{"compound": "3-atom magnesium cluster on the (100) surface of copper", "system": "lowest heaped or upright form", "method": "r²SCAN+rVV10", "remark": "the program warned about an electronic state", "shortest Mg-Mg distance within the cluster [Å]": 2.99, "shortest distance to a surface Cu atom [Å]": 2.63, "net Bader charge on the cluster [e]": 1.16, "net Hirshfeld spin moment on the cluster [μB]": 0.3, "adhesion energy against the free cluster frozen in this shape (positive if bound) [eV]": 2.70}
{"compound": "magnesium cluster (n = 3) on a bare InP(110) substrate", "system": "lowest flat-lying form", "method": "r²SCAN+rVV10", "remark": "may include a change of the surface itself; the flat form isn't level", "shortest Mg-Mg distance within the cluster [Å]": 3.09, "shortest distance to a surface P atom [Å]": 2.53, "net Bader charge on the cluster [e]": 4.07, "net Hirshfeld spin moment on the cluster [μB]": 0.0, "adhesion energy against the free cluster frozen in this shape (positive if bound) [eV]": 5.00}
{"compound": "5-atom magnesium cluster on the (0001) surface of titanium", "system": "lowest flat-lying form", "method": "PBEsol", "remark": "the program warned about an electronic state; the slab's magnetism may be an artefact", "shortest Mg-Mg distance within the cluster [Å]": 3.19, "shortest distance to a surface Ti atom [Å]": 2.67, "net Hirshfeld spin moment on the cluster [μB]": 0.0, "adhesion energy against the free cluster frozen in this shape (positive if bound) [eV]": 9.31}
{"compound": "magnesium cluster (n = 3) on a bare MgO(100) substrate", "system": "lowest flat-lying form", "method": "r²SCAN+rVV10", "shortest Mg-Mg distance within the cluster [Å]": 3.00, "shortest distance to a surface O atom [Å]": 2.14, "net Bader charge on the cluster [e]": 0.52, "net Hirshfeld spin moment on the cluster [μB]": 0.1, "adhesion energy against the free cluster frozen in this shape (positive if bound) [eV]": 1.67}
{"compound": "Mg_2 cluster on the bare (0001) surface of θ-TaN with Ta as the outermost layer", "system": "lowest flat-lying form", "method": "PBEsol", "shortest Mg-Mg distance within the cluster [Å]": 3.30, "shortest distance to a surface Ta atom [Å]": 2.82, "net Bader charge on the cluster [e]": 1.88, "net Hirshfeld spin moment on the cluster [μB]": 0.0, "adhesion energy against the free cluster frozen in this shape (positive if bound) [eV]": 4.51}
{"compound": "Mg_2 supported on hydroxylated α-Al2O3 (0001) with 15.3 bridging OH/nm²", "system": "lowest heaped or upright form", "method": "r²SCAN+rVV10", "shortest Mg-Mg distance within the cluster [Å]": 3.32, "shortest distance to a surface O atom [Å]": 2.17, "net Bader charge on the cluster [e]": 0.38, "net Hirshfeld spin moment on the cluster [μB]": 0.0, "adhesion energy against the free cluster frozen in this shape (positive if bound) [eV]": 0.87}
{"compound": "Mg_n cluster (n = 2) adsorbed on a 1T-phase PtSe2 monolayer", "system": "lowest heaped or upright form", "method": "r²SCAN+rVV10", "shortest Mg-Mg distance within the cluster [Å]": 3.00, "shortest distance to a surface Se atom [Å]": 2.66, "net Bader charge on the cluster [e]": 1.24, "net Hirshfeld spin moment on the cluster [μB]": 0.4, "adhesion energy against the free cluster frozen in this shape (positive if bound) [eV]": 1.51}